Computed values

* carbon(001) (diamond type) with a Cu$_{3}$Au(111) overlayer: r2SCAN+rVV10 with HSE06 band edges electron barrier 4.42 eV
* Zr6FeAl2 on AlGaN2(000-1): r2SCAN with HSE06 band edges (remark: this method failed its lab check) electron barrier 1.01 eV, hole barrier 3.17 eV
* Pt replacing Ti at the interface between C49-TiSi$_{2}$(021) and Si(110), 1.19×10¹⁴ per cm²: r2SCAN meta-GGA (remark: another sort of site lies lower; a nearly equal site gives another shift; an idealized interface; this method failed its lab check) electron barrier 0.37 eV, hole barrier 0.41 eV
* c-BN(001) covered by CoGa: r2SCAN with HSE06 band edges (remark: this method failed its lab check) electron barrier 3.09 eV, hole barrier 2.70 eV